Crystal & Symmetry & System & Theory & Density of states within about 0.2 eV of the Fermi level [states/eV per atom] \\
\hline
Lu2Au2Sn & P42/mnm & (100) surface, 11.6 Å film & HISS & 0.483 \\